First-principles data

Within PBEsol, TiSiC2 (P3m1) is found to have a lowest q = 0 optical phonon frequency ν_opt (minus sign if imaginary) of 92.09 cm^-1.
Within PBEsol+D3, tetragonal Ca₂ZnO₂Cl₂ (#139) is found to have a lowest q = 0 optical phonon frequency ν_opt (minus sign if imaginary) of 109.0 cm^-1.
monoclinic WSiC₂ (#8) was studied in PET-OMAD-S (machine-learned potential), where its lowest q = 0 optical phonon frequency ν_opt (minus sign if imaginary) equals 56.21 cm^-1.
Within Stillinger-Weber (force field), tetragonal Cd₂STe (#115) is found to have a lowest q = 0 optical phonon frequency ν_opt (minus sign if imaginary) of 101.2 cm^-1.
Within PBEsol, TiSiO4 (Cmmm) (+4.5% uniaxial strain along [001], other dimensions held) is found to have a lowest q = 0 optical phonon frequency ν_opt (minus sign if imaginary) of -98.65 cm^-1.
Within PET-OMat-S (machine-learned potential), trigonal ZnSnPbCl₆ (zinc tin lead chloride) (#149) is found to have a lowest q = 0 optical phonon frequency ν_opt (minus sign if imaginary) of -56.08 cm^-1.
cubic Li₂AuAs (lithium gold arsenide) (#225) was studied in LDA, where its lowest q = 0 optical phonon frequency ν_opt (minus sign if imaginary) equals 93.60 cm^-1.
Within PET-OMAD-S (machine-learned potential), SrAuSi3 (I4mm) (+0.75% biaxial strain in the (001) plane) is found to have a lowest q = 0 optical phonon frequency ν_opt (minus sign if imaginary) of 98.10 cm^-1.